Calculated properties

Within r2SCAN, ScNi2 [Fd-3m] (+2% uniaxial strain along [001], other dimensions held) is found to have a calculated band gap of 0.00 eV.